Calculated properties

According to PBEsol, YSc2Ga3N6 [Cm] (on the lattice of YSc2In3N6) has a hole effective mass (harmonic mean over directions) of 0.639 m_0.
According to vdW-DF-cx, MgPbO2 [P4mm, #99] (remark: doubtful: it relaxed to a cell whose proportions differ from the given one's by over 8%) has a hole effective mass (harmonic mean over directions) of 0.801 m_0, a GH of 19.16 GPa, a VRH-averaged elastic modulus E of 49.68 GPa, an elastic stiffness coefficient c11 of 118.2 GPa and an elastic stiffness coefficient c12 of 108.0 GPa.
At the MACE-MPA-0 (machine-learned potential) level, Ta2AsP [Imm2] (+0.5% uniaxial strain along [010]) shows a mean atomic volume of 16.5 A^3/atom.
According to PBE+D3(BJ), ScGaTe3 [P3m1, #156] has a ΔHf of -0.45 eV atom⁻¹.